Calculated properties

[r²SCAN] HfPd5Sb2 (I4/mmm): volume = 20.2 Å³ per atom
[r2SCAN+rVV10] Mg5Bi2Te2 (P-4m2), neutral Te vacancy: change of the net moment by a vacancy = 0.00 μB
[r2SCAN+U] monoclinic double perovskite Sr2CoWO6: shear modulus = 65 GPa, Young's modulus = 170 GPa
[r²SCAN] Hf5Ta2SnC6Sb (R3m): energy of formation = -0.83 eV per atom
[r²SCAN] Sc2HfCo4Ge2Si2 (Immm): mean energy of a set of vacancies = 2.13 eV
[r²SCAN] CoNi4Cu11 (R-3m) (remark: the magnetic order is undecided): largest atomic moment = 2.01 μB, magnetisation = 0.29 T, size of the spin polarisation at Fermi level = 49 %, lead of parallel spins over the best other order = 0.0 meV per magnetic atom
[r²SCAN] Sc2Os3Al (P6_3/mmc), (10-11) face: work function = 3.55 eV
[HSE06] CuInHfS4 (P4_122): theoretical band gap = 1.51 eV
[r2SCAN+rVV10] Bi26MnThAsSe18S2 (P1): bulk modulus = 34 GPa
[PBE0] NaAcSe2 (R-3m): volume = 30.6 Å³ per atom
[r²SCAN] Ra7Ba25O32 (Pm-3m): volume = 21.8 Å³ per atom
[r2SCAN+rVV10] GeWO4 (C2/m): theoretical band gap = 0.23 eV
[r²SCAN] K6Cu3MnTa2Se4S8 (Fddd), (0 1 2) face: surface energy = 0.20 J/m²
[r²SCAN] AcTaO4 (Cmc2_1): net moment = 0.00 μB per atom
[r²SCAN] LiNi2O4 (Fd-3m), (1 0 0) face: surface energy = 0.88 J/m²
[r2SCAN+rVV10] ordered CdSe0.25S0.75 (Pmn2_1): energy of formation = -0.77 eV per atom